r²SCAN run on m-HfO2, C incorporated on the O sublattice paired with a H interstitial defect, 3-fold Hf-coordinated O site, mean distance 2.08 Å, total magnetic moment 1 μB for q = +2 and 0 μB for q = +1 (remark: it has rearranged away from the named sites; one charge is never the lowest (negative U); the host also self-traps holes; such energies were too low in their lab check) finished: vertical emission energy for radiative capture of a hole by the defect in charge state +1 = 0.65 eV, vertical photoionization energy for hole emission from charge state +2 = 2.80 eV
r²SCAN run on α-quartz SiO2 (space group P3_221), Pt incorporated on the Si sublattice, μ_tot(q = -1) = 1 μB, μ_tot(q = -2) = 0 μB, q = -2 in a metastable atomic configuration (remark: such energies were too low in their lab check) finished: vertical emission energy for radiative capture of an electron by the defect in charge state -1 = 0.83 eV, vertical electron photoionization energy of the defect in charge state -2 = 2.91 eV, vertical emission energy for radiative capture of a hole by the defect in charge state -2 = 3.69 eV, vertical photoionization energy for hole emission from charge state -1 = 5.77 eV